DFT results

1. Hf1 O6 Sr1 W1 (space group P-31c): r2SCAN shifted to the HSE06 gap no(589 nm) 2.06, index of refraction for c-polarized light (589 nm) 1.95
2. Tl2AgBr3Cl (space group Amm2): r2SCAN+rVV10 shifted to the HSE06 gap n (E ∥ a, λ = 589 nm) 2.06, refractive index along the b axis at 589 nm 2.20, index of refraction for c-polarized light (589 nm) 2.20